Calculated properties

Crystal & Space group & System & Functional & Remark & Isotropic component of the ⁹¹Zr hyperfine tensor [MHz] \\
\hline
HfZrO4 & Pc & Al on Zr's site next to Y on Hf's site, polar orthorhombic phase, Hf and Zr in alternate (001) planes, charge -1, spin 1/2, about C1 symmetry, nucleus: Zr with 7 O at 2.02 to 2.40 Å, 2.4 Å from the atom with the most spin & r2SCAN on HSE06 geometries & this charge is never the stable one; the isotropic part is numerically unsure by about 3 MHz; the isotropic part lacks core polarization; in a test radical the isotropic part was over 25% off the all-electron value & 6.58 \\
zircon (ZrSiO$_4$) & - & vacant oxygen site neighboring yttrium substituting for zirconium, charge 0, spin 1/2, about Cs symmetry, nucleus: Zr with 8 O at 2.11 to 2.28 Å, 3.66 Å from the atom with the most spin & PBEsol on HSE06 geometries & this charge is never the stable one; the isotropic part is numerically unsure by about 3 MHz; the isotropic part lacks core polarization & -17.1 \\
m-zirconium oxide & - & osmium substituting for zirconium, charge -1, spin 1/2, about C1 symmetry, nucleus: Zr with 7 O at 2.06 to 2.26 Å, 3.19 Å from the atom with the most spin & HSE06 & hardly checked against measurements for such a metal; the isotropic part is numerically unsure by about 3 MHz; the isotropic part lacks core polarization & -12.5 \\